Computed values

Al4CdAs4Se (R3m, no. 160) by DFT-PBEsol -> hole mass (harmonic mean over directions) 0.255 m_e
Ga2CaP2O7 (R32, no. 155) by DFT-r2SCAN -> hole mass (harmonic mean over directions) 1.837 m_e
TaLuS4 (C2/c, no. 15) by r2SCAN+SOC -> hole mass (harmonic mean over directions) 0.423 m_e
TlNa2PO4 (I-42m, no. 121) by mBJ (remark: doubtful) -> hole mass (harmonic mean over directions) 1.051 m_e
In2CdSe2Te2 (C2, no. 5) by DFT-r2SCAN -> hole mass (harmonic mean over directions) 0.260 m_e, highest zone-centre vibration of the computed cell 198.1 cm⁻¹
AgCaSeCl (R-3m, no. 166) by TASK -> hole mass (harmonic mean over directions) 0.938 m_e
WSc2Y4O12 (P1, no. 1) by DFT-r2SCAN (remark: doubtful) -> hole mass (harmonic mean over directions) 3.157 m_e
Pb2GeO4 (P1) by DFT-r2SCAN -> hole mass (harmonic mean over directions) 1.401 m_e